r²SCAN ΔSCF on r²SCAN+rVV10 geometries run on AlN(0001), with three F for every four top Al atoms, surface Al atom (bonded to 3 N; 2.0 Å below the adsorbate-free surface's top heavy atom) beside intact adsorbed HNMe2, coverage 1.00 per nm² (remark: its lab check passed, but had no case like this; the slab has an unscreened polarization field; the slab's own field lowers the top's lines by roughly 0.55 eV against the substrate's; a bond of the surface opens) finished: core-level Al 2p3/2 binding-energy shift (relative to the substrate's own line) = 0.64 eV, initial-state part of the Al 2p3/2 shift (relative to the substrate's own line) = 0.49 eV